freestanding (010)-oriented monoclinic Hf₀.₅Zr₀.₅O₂ (P21/c) thin film with a thickness of 6 cation layers, Hf and Zr in alternate planes, with 1 NH3 taken up on each face per 27 Å² cell; one-shot HSE06 on r2SCAN+rVV10 orbitals and geometries (remark: this method missed its lab check; sensitive to the arrangement of H; the k-mesh can miss a band edge); IE from the bulk valence band edge (higher-E_vac face): 7.40 eV; ionisation energy I from bulk E_v at the face with lower E_vac: 7.36 eV
SiMe3Cl adsorbed on amorphous HfO2 with 6.7 F per nm², coverage 0.84 per nm², intact; RPA@PBEsol//r2SCAN+rVV10 (remark: not checked against measurements; one small patch, and a learned potential made the glass; the surface is metastable, as it has a lower form); binding energy to the surface (negative if bound): -0.77 eV